LDA predicts that iron-doped Hf₀.₅Zr₀.₅O₂ in the polar Pca2_1 phase, Fe on 12.5% of cation sites with compensating V_O on 3.12% of O sites (σ = 0, one Hf₁₄Zr₁₄Fe₄O₆₂ SQS supercell, coherent polarization reversal with polar/spacer layer exchange) (remark: not checked against measurements; an electronic state is unsure) has a polarization switching barrier of 65.1 meV per formula unit, an energy offset of the reversed-polarization state from the starting state, without dopant migration of 44.2 meV per formula unit and a Ps along c (ΔP/2) of 47.6 μC/cm2.
r²SCAN+rVV10 predicts that polar orthorhombic (Pca21) Hf0.5Zr0.5O2 with La on 6.25% of the cation sites and compensating vacancies on 1.56% of the O sites ((111) film at +3% biaxial strain, one quasi-random Hf15Zr15La2O63 cell, uniform polarization reversal with oxygen crossing the cation planes, through Pbcm) (remark: not checked against measurements) has a polarization switching barrier of 153.1 meV per formula unit, an energy offset of the reversed-polarization state from the starting state, without dopant migration of -2.2 meV per formula unit, a Ps along c (ΔP/2) of 72.9 μC/cm2 and an out-of-plane spontaneous polarisation of 41.0 μC/cm2.
GGA-PBEsol predicts that scandium-doped Hf₀.₅Zr₀.₅O₂ in the polar Pca2_1 phase, Sc on 6.25% of cation sites with compensating V_O on 1.56% of O sites (biaxially strained (+1%) (001) film, single Hf₁₅Zr₁₅Sc₂O₆₃ SQS, coherent polarization reversal, O-crossing path through Pbcm (cation planes traversed)) (remark: not checked against measurements) has a polarization switching barrier of 153.0 meV per formula unit, an energy offset of the reversed-polarization state from the starting state, without dopant migration of 2.4 meV per formula unit and a Ps along c (ΔP/2) of 67.4 μC/cm2.
LDA gives Gd–Sc co-doped polar o-phase Hf₀.₅Zr₀.₅O₂ (Pca2_1) with Gd on 3.12% and Sc on 3.12% of cation sites, compensated by vacancies on 1.56% of O sites (0 GPa, one Hf₁₅Zr₁₅GdScO₆₃ quasirandom supercell, spatially uniform +P to −P switching, cross-plane oxygen motion through Pbcm) (remark: not checked against measurements) a polarization switching barrier of 147.4 meV per formula unit, an energy offset of the reversed-polarization state from the starting state, without dopant migration of -0.9 meV per formula unit and a Ps along c (ΔP/2) of 66.9 μC/cm2.
LDA predicts that wurtzite-phase GaN ((0001) film, 0% biaxial strain, homogeneous polarization switching via the h-BN-like structure) (remark: not checked against measurements) has a polarization switching barrier of 587.4 meV per formula unit.
LDA predicts that wurtzite-structure AlN with 18.8% cation-site occupancy by germanium and 6.25% charge-compensating metal-site vacancies (σ = 0, Al₃₆Ge₉N₄₈ SQS (one configuration), homogeneous P reversal, wurtzite → h-BN-like → inverted wurtzite) (remark: not checked against measurements) has a polarization switching barrier of 188.3 meV per formula unit, an energy offset of the reversed-polarization state from the starting state, without dopant migration of 9.9 meV per formula unit and a Ps along c (ΔP/2) of 136.7 μC/cm2.
HSE06 on r²SCAN+rVV10 geometries gives wurtzite Al₀.₇₅Sc₀.₂₅N:Mg (6.25% of cation sites) with compensating N vacancies (2.08% of N sites) (σ = 0, Al₃₃Sc₁₂Mg₃N₄₇ SQS (one configuration), lowest path found for P reversal of 48 f.u., no constraint on the path) (remark: not checked against measurements) a polarization switching barrier of 63.5 meV per formula unit.
r²SCAN+rVV10 predicts that Sc-doped wurtzite AlN with Sc on 25% of cation sites ((0001) thin film, in-plane biaxial strain +1%, one Al₃₆Sc₁₂N₄₈ quasirandom supercell, homogeneous ferroelectric switching along the path through the planar h-BN-like configuration) (remark: not checked against measurements) has a polarization switching barrier of 215.5 meV per formula unit and an energy offset of the reversed-polarization state from the starting state, without dopant migration of 3.9 meV per formula unit.
r²SCAN predicts that polar orthorhombic (Pca21) Hf0.5Zr0.5O2 with Y on 6.25% of the cation sites and F on 3.12% of the anion sites (stress-free, one quasi-random Hf15Zr15Y2O62F2 cell, uniform polarization reversal with the polar and spacer layers swapping roles) (remark: not checked against measurements) has a polarization switching barrier of 70.9 meV per formula unit, an energy offset of the reversed-polarization state from the starting state, without dopant migration of 35.1 meV per formula unit and a Ps along c (ΔP/2) of 49.0 μC/cm2.
LDA gives Zn/Ta co-substituted wurtzite GaN with cation-site fractions of 4.17% Zn and 2.08% Ta (σ = 0, Ga₄₅Zn₂TaN₄₈ SQS (one configuration), homogeneous P reversal, wurtzite → h-BN-like → inverted wurtzite) (remark: not checked against measurements) a polarization switching barrier of 439.1 meV per formula unit, an energy offset of the reversed-polarization state from the starting state, without dopant migration of 0.7 meV per formula unit and a Ps along c (ΔP/2) of 135.5 μC/cm2.
r²SCAN predicts that wurtzite GaN with Ca on 12.5% of the cation sites and Si on 12.5% of the cation sites (stress-free, one quasi-random Ga36Ca6Si6N48 cell, lowest unconstrained path found for polarization reversal in 48 formula units) (remark: not checked against measurements) has a polarization switching barrier of 85.1 meV per formula unit.
LDA gives wurtzite Al₀.₆₇Sc₀.₃₃N doped with O (12.5% of anion sites), charge-compensated by cation vacancies (4.17% of cation sites) (σ = 0, Al₃₀Sc₁₆N₄₂O₆ SQS (one configuration), lowest path found for P reversal of 48 f.u., no constraint on the path) (remark: not checked against measurements) a polarization switching barrier of 64.5 meV per formula unit.
r²SCAN gives polar orthorhombic (Pca21) Hf0.5Zr0.5O2 with Ge on 6.25% of the cation sites ((001) film at -3% biaxial strain, one quasi-random Hf15Zr15Ge2O64 cell, uniform polarization reversal with the polar and spacer layers swapping roles) (remark: not checked against measurements) a polarization switching barrier of 62.0 meV per formula unit, an energy offset of the reversed-polarization state from the starting state, without dopant migration of 2.0 meV per formula unit and a Ps along c (ΔP/2) of 55.5 μC/cm2.
r²SCAN+rVV10 predicts that La-doped wurtzite AlN with La on 16.7% of cation sites ((0001) thin film, in-plane biaxial strain 0%, one Al₄₀La₈N₄₈ quasirandom supercell, homogeneous ferroelectric switching along the path through the planar h-BN-like configuration) (remark: not checked against measurements) has a polarization switching barrier of 436.2 meV per formula unit, an energy offset of the reversed-polarization state from the starting state, without dopant migration of 11.2 meV per formula unit and a Ps along c (ΔP/2) of 122.3 μC/cm2.
r²SCAN predicts that Lu-doped wurtzite AlN with Lu on 16.7% of cation sites (film orientation (0001), +2% biaxial strain, single quasi-random Al₄₀Lu₈N₄₈ supercell, lowest unconstrained path located for switching 48 formula units) (remark: not checked against measurements) has a polarization switching barrier of 64.6 meV per formula unit.
r²SCAN+rVV10 gives polar o-HfO₂ co-doped with cation-site Nb (12.5%) and anion-site N (6.25%) (fully relaxed, one Hf₂₈Nb₄O₆₀N₄ SQS, uniform switching through the tetragonal P4_2/nmc structure) (remark: not checked against measurements; the tetragonal structure is distorted) a polarization switching barrier of 77.0 meV per formula unit, an energy offset of the reversed-polarization state from the starting state, without dopant migration of 2.5 meV per formula unit and a Ps along c (ΔP/2) of 54.6 μC/cm2.